Computed values

Compound & Symmetry & Case & Functional & Remark & Result \\
\hline
Ta-Pt-Sn compound Ta6PtSn & Pm-3, no. 200 & - & DFT (PBEsol) & - & density of states N(E) averaged over approximately E_F ± 0.4 eV 1.099 states/eV per atom \\
ordered In0.2Al0.8As0.2Sb0.8(11-20) surface & R3m, no. 160 & 8.7 Å thick film & HSE06 hybrid DFT & - & ionization potential (IP) 5.30 eV \\
Cu2AlTeSe2 & Cmc21 & - & mBEEF & - & density of states N(E) averaged over approximately E_F ± 0.4 eV 0.556 states/eV per atom \\
ordered Cd0.8Hg0.2Se0.4Te0.6 & Cm, no. 8 & substitutional Bi on the Te site (site 2 of 3), site fraction 1/9 & r2SCAN meta-GGA & doubtful: the moment doesn't fit the electron count, so bands are partly filled on this k-mesh & theoretical electronic gap between occupied and empty levels 0.000 eV \\
SrRh2B2 (strontium rhodium boride) & Fddd, no. 70 & substitutional O on the B site, site fraction 1/12 & MACE-MPA-0 (machine-learned potential) & - & substitutional energy -0.48 eV \\
TiTaGe (titanium tantalum germanide) & P-62m, no. 189 & - & MACE-MPA-0 (machine-learned potential) & - & incompressibility 195 GPa \\
Zr3MoV2Si3 & Amm2 & - & DFT (PBEsol) & - & formation enthalpy -0.70 eV atom⁻¹ \\
CuIn2SbSe2 & F222, no. 22 & - & DFT (PBEsol) & - & spectral reflectance at 589 nm 36.78 %; refractive index at 589 nm 3.674; k (589 nm) 1.183; refractive index at 193 nm 1.199; k (193 nm) 2.182 \\